{"formula": "CoPO4", "sg": "Pna21, No. 33", "xc": "r2SCAN+U", "electron mass (along a) [m_e]": 7.2, "electron mass (along c) [m_e]": 12}
{"formula": "K2Se2O7", "sg": "C2/c, No. 15", "xc": "r2SCAN meta-GGA", "electron mass (at 5° from [101]) [m_e]": 0.64, "electron mass (at 23° from c) [m_e]": 0.87, "electron mass (along b) [m_e]": 0.88}
{"formula": "LiTeO2Br", "sg": "P21/m, No. 11", "xc": "r2SCAN+rVV10", "electron mass (along b) [m_e]": 0.41, "electron mass (at 4° from [10−1]) [m_e]": 3.3, "electron mass (at 13° from [101]) [m_e]": 7.4}
{"formula": "Na2LiTaS4", "sg": "P-42m, No. 111", "xc": "r2SCAN+rVV10", "electron mass (in the ab plane) [m_e]": 2.8, "electron mass (along c) [m_e]": 1.4}